compound & case & theory & remark & initial-state ΔBE(O 1s) vs. the O mean in the defect-free film [eV] & O 1s BE shift (initial state only, same atom, defective minus pristine) [eV] \\
\hline
amorphous InGaZnO4 (cooled at 3 K/ps) & O atom (bonded to 1 Ga and 3 Zn; 3.62 Å from the defect) at an O vacancy (charge 0; the missing O was bonded to 3 In and 1 Zn; nearest metals Zn at 1.7 Å, In at 1.8 Å, In at 2.6 Å, In at 3.1 Å and In at 3.3 Å) & r2SCAN & not checked against measurements; a learned potential made the glass; with the core hole its sign may differ & -0.24 & 0.04 \\